DFT results

formula & functional & remark & energy relative to the wurtzite structure [meV/atom] \\
\hline
zinc-blende gallium nitride & revPBE0 & doubtful: it includes the strain energy of another functional's geometry & 8.92 \\